Simulation summary

HfV$_{3}$Ga$_{2}$C$_{2}$ (space group P3m1, trigonal), lattice fixed to that of HfV$_{3}$Al$_{2}$C$_{2}$; DFT-PBEsol; e-ph resistivity at 300 K (I ∥ ab): 29.27 μΩ-cm; phonon contribution to the c-axis resistivity at 300 K: 52.37 μΩ-cm; electron-phonon interaction constant lambda: 0.284; electron mean free path at 300 K: 5.800 nm
AgIr$_{2}$CuAl$_{4}$ (space group P4mm, tetragonal); DFT-r2SCAN; e-ph resistivity at 300 K (I ∥ ab): 16.34 μΩ-cm; phonon contribution to the c-axis resistivity at 300 K: 11.22 μΩ-cm; electron-phonon interaction constant lambda: 0.291; electron mean free path at 300 K: 16.03 nm
Zr$_{2}$GaC (space group R$\bar{3}$m, rhombohedral); DFT-r2SCAN; e-ph resistivity at 300 K (I ∥ ab): 17.60 μΩ-cm; phonon contribution to the c-axis resistivity at 300 K: 54.65 μΩ-cm; electron-phonon interaction constant lambda: 0.363; electron mean free path at 300 K: 7.988 nm
Zr$_{4}$ZnGa (space group I422, tetragonal); DFT-r2SCAN; e-ph resistivity at 300 K (I ∥ ab): 96.39 μΩ-cm; phonon contribution to the c-axis resistivity at 300 K: 29.79 μΩ-cm; electron-phonon interaction constant lambda: 0.401; electron mean free path at 300 K: 3.576 nm